DFT results

## CoCuSi2 (Pmn21), (100) surface, 12.0 Å film
GGA-PBE results
D(E) averaged from about 0.2 eV below to about 0.2 eV above E_F: 0.471 states/eV per atom

## orthorhombic MgSiN₂ (010), 16.2-Å-thick slab
PET-OMat-S+D3(BJ) (machine-learned potential) results
surface energy σ: 2.44 J/m²

## tetragonal ordered Sr₀.₅Ca₀.₅TiO₃ (I4̄2m), neutral Ca monovacancy (V_Ca), 40-atom supercell, elemental reference states
GGA-PBEsol results
formation energy E_f: 8.87 eV

## Sc2AlInN4 (Pmm2)
DFT-LDA results
volumetric mass density: 5.600 g/cc
mean nearest-neighbour distance: 2.152 Å
length of lattice vector a: 3.115 Å
unit-cell edge length b: 4.436 Å
length of lattice vector c: 6.174 Å
average distance from In to its 6 nearest neighbors: 2.233 Å

## Sm2O2Te (I4/mmm)
GGA-PBEsol results
D(E) averaged from about 0.2 eV below to about 0.2 eV above E_F: 3.036 states/eV per atom
spin polarization P close to the Fermi level: 96.43 %
maximum atom-resolved spin moment: 5.116 μ_B

## rhombohedral ordered AlP₀.₅As₀.₂₅Sb₀.₂₅ (112̄0) (R3m), 4.1-Å-thick slab
HSE results
calculated minimum vertical band gap: 2.693 eV

## rhombohedral ordered AlAs₀.₅Sb₀.₅ (112̄0) (R3m), 12.6-Å-thick slab
PET-OMAD-S (machine-learned potential) results
surface energy σ: 0.61 J/m²

## monoclinic Ge₇C (Cm)
PET-OMat-S (machine-learned potential) results
VRH shear modulus G: 48.40 GPa
Young's modulus (Voigt–Reuss–Hill average): 117.3 GPa

## trigonal SnBi₄Te₇ (P3̄m1), Pb-for-Bi substitution (Pb_Bi) (site 2 of 2), 25% Pb doping
r²SCAN results
calculated largest energy gap near the Fermi level: 0.336 eV
calculated electronic gap between occupied and empty levels: 0.000 eV

## tetragonal CdAlGaSe₄ (I4̄)
PBEsol+D3 results
atomic volume: 24.4 Å^3/atom

## trigonal In₂NAs (112̄0) (P3m1), 7.7-Å-thick slab
PET-MAD-S 1.6 (machine-learned potential) results
surface energy σ: 0.31 J/m²

## rhombohedral ordered In₀.₅Al₀.₅Sb (112̄0) (R3m), 11.4-Å-thick slab
DFT-LDA results
ionisation energy: 4.92 eV

## Cs2GeCl6 (Fm-3m), (111) surface, 11.4 Å film
DFT-LDA results
mean nearest-neighbour distance: 2.555 Å
film thickness t from the outermost nuclear positions: 8.445 Å
minimum interatomic distance: 2.288 Å

## trigonal ordered Cd₀.₅Hg₀.₅Se₀.₅Te₀.₅ (112̄0) (P3m1), 8.9-Å-thick slab
HSEsol results
calculated minimum vertical band gap: 1.713 eV

## rock-salt PbTe (001), 6.4-Å-thick slab
GGA-PBEsol results
mean nearest-neighbour distance: 2.986 Å
film thickness t from the outermost nuclear positions: 3.294 Å
minimum interatomic distance: 2.986 Å

## rhombohedral GaP (R3̄m), neutral F interstitial defect (Fᵢ), P-rich environment, 28 atoms per supercell
PET-MAD-S 1.6 (machine-learned potential) results
remark: doubtful
formation energy E_f: -2.57 eV